{"compound": "Ru(0001) bearing 1.0 terrace I per nm²", "system": "etch step *RuI + *I → RuI2(g) (the Ru is an adatom, and takes I from the terrace), 1.01 nm² supercell", "method": "RPBE//r2SCAN+rVV10", "remark": "not checked against measurements; its electronic state is in doubt; the initial surface has a lower form", "activation energy barrier [eV]": 0.04}
{"compound": "bare bixbyite Y2O3(111)", "system": "etch step *OH + *OH → *O + H2O(g) (H2O forming from OH and a neighbouring OH; once the site has reacted with 2 HCl), 1.94 nm² cell", "method": "rev-vdW-DF2//r2SCAN+rVV10", "remark": "not checked against measurements; the initial surface may have a lower form; the saddle may be that of another motion", "ΔE‡ [eV]": 2.07, "reverse barrier height measured from the adsorbed product state [eV]": 0.08}
{"compound": "amorphous SiO2 with 1.4 free OH per nm²", "system": "etch step (*O)SiF3 + H2O(g) → *OH + SiF3(OH)(g) (H2O breaking the last Si-O back bond; once the site has reacted with 2 HF), at the Si that starts bonded to F at 1.56, F at 1.57, F at 1.58 and O at 1.59 Å, whose 1.59 Å bond breaks, 1.45 nm² cell", "method": "rev-vdW-DF2//r2SCAN+rVV10", "remark": "r2SCAN+rVV10 missed its lab check on barriers; a higher saddle may lie on the way; one patch of a glass that a learned potential made; one site of one small amorphous model; the surface is metastable, as it has a lower form", "activation energy from the adsorbed state [eV]": 0.97, "energy of the transition state with respect to the infinitely separated reactants [eV]": 0.42, "reverse barrier height measured from the adsorbed product state [eV]": 0.78}
{"compound": "Si(111), with one H on each top Si atom", "system": "etch step (*Si)SiI3 + I(g) → *Si• + SiI4(g) (I• breaking the last Si-Si back bond; once the site has reacted with 2 HI), 1.15 nm² cell", "method": "r2SCAN+rVV10", "remark": "this method missed its lab check on barriers; its electronic state is in doubt; other bonds change too; semilocal DFT tends to lower or remove radicals' barriers; the path was followed in a higher electronic state", "activation energy from the adsorbed state [eV]": 1.17, "Ea,rev (from the adsorbed products) [eV]": 2.58}